Task: estimate the r²SCAN result for NaS3 in P21/c.
Answer: theoretical lowest direct bandgap 0.96 eV

Q: What does r2SCAN+U shifted to the HSE06 gap give for CuNi₃O₄ in Cmmm, No. 65?
A: The theoretical absorption edge offset above E_g is 0.58 eV, the direct absorption edge (α = 10 μm⁻¹) is 3.12 eV, the linear absorption coefficient (direct transitions, 589 nm) is 0.00 per μm and the ideal solar cell efficiency for a 0.5 μm thick absorber with direct absorption only is 3.1 %.

Q: What does r²SCAN give for Sr2LaRh4Sb3 in P-4m2?
A: The (ρλ)_max (worst transport axis) is 56.3 ×10⁻¹⁶ Ω m² and the spin polarization of the current is 31 %.

Q: What does r²SCAN give for Mg₃MoN₄ in C2/m, No. 12?
A: The shear modulus G is 62.0 GPa, the Young's modulus (Y) is 157 GPa, the Poisson's ratio (μ) is 0.27, the crystal density is 3.83 g/cm^3, the bulk modulus is 101 GPa and the A_U is 1.5.

Q: What does r2SCAN+rVV10 give for Be₂(BO₃)(OH)·H₂O in P1, No. 1?
A: The elastic constant C11 is 296 GPa, the elastic constant C12 is 76.6 GPa, the elastic constant C13 is 35.7 GPa, the elastic constant C22 is 272 GPa, the elastic constant C23 is 27.0 GPa and the elastic constant C33 is 70.9 GPa.

Task: estimate the r²SCAN result for BaSr₄Zn in P4/mmm, No. 123.
Answer: plasma frequency 2.60 eV, rms Fermi velocity ⟨v_F²⟩^(1/2) 4.37 ×10⁵ m/s, ρ_0 × λ 35.2 ×10⁻¹⁶ Ω m², lowest plasma frequency ω_p 1.66 eV, Drude plasma energy (maximum over directions) 2.96 eV and ρ × λ (best axis) 27.6 ×10⁻¹⁶ Ω m²

Task: estimate the r2SCAN+rVV10 result for K₂Hg₂HfI₆ in C2/m, No. 12.
Answer: ΔH_f -1.00 eV/atom

Task: estimate the r²SCAN result for CuAu₅Zn₆ in Immm, No. 71.
Answer: L* (CIELAB colour) 85, CIELAB a* 3, CIELAB yellow-blue coordinate b* 4 and chroma C* 5

Task: estimate the r²SCAN result for Y₃Pt₈Zn in R3m, No. 160.
Answer: atomic volume 18.3 A^3/atom

Q: What does r2SCAN+rVV10 give for Ca₂Ag₂BiSb in Pm, No. 6?
A: The Bader partial charge averaged over Ca sites is 1.41 e, the Bader partial charge averaged over Ag sites is -0.55 e, the Bader partial charge averaged over Bi sites is -0.84 e and the Bader partial charge averaged over Sb sites is -0.88 e.

Task: estimate the r²SCAN result for TbCu₄Ag in F4̄3m, No. 216.
Answer: g(E_F) 0.54 per eV per atom

Task: estimate the r²SCAN result for La₅CoGe₂ in Pbam, No. 55.
Answer: per-atom electron population of the occupied Ge(4s) states 1.4, normalized first moment of the occupied Ge 4s projected density of states about E_F -7.74 eV, per-atom electron population of the occupied Ge(4p) states 3.0 and normalized first moment of the occupied Ge 4p projected density of states about E_F -1.56 eV

Q: What does r²SCAN give for SrYIrO₆ in P3̄1c, No. 163?
A: The magnetic moment is 0.22 μB/atom.

Task: estimate the r2SCAN+U+rVV10 result for CuOsBr6 in C2/m.
Answer: largest sphere-integrated spin magnetic moment 1.13 Bohr magnetons

Task: estimate the r²SCAN result for Ti3NiAl3Si2 in P-62m.
Answer: site-resolved magnetic moment (Ti) 0.37 Bohr magnetons and site-resolved magnetic moment (Ni) 0.08 Bohr magnetons

Q: What does r²SCAN give for Mg₅In₂Ga in I4/mmm, No. 139?
A: The (ρλ)_max (worst transport axis) is 12.4 ×10⁻¹⁶ Ω m².